CaPt4B in P6/mmm was studied in DFT-r2SCAN, where its volume equals 16 Å³ per atom.
AlZnIrCa in C2/m was studied in DFT-r2SCAN, where its states at the Fermi level per eV per atom of its element (Ca 3d) equals 0.37, its states at the Fermi level per eV per atom of its element (Ir 5d) equals 0.41, its states at the Fermi level per eV per atom of its element (Zn 3d) equals 0.012 and its states at the Fermi level per eV per atom of its element (Al 3p) equals 0.59.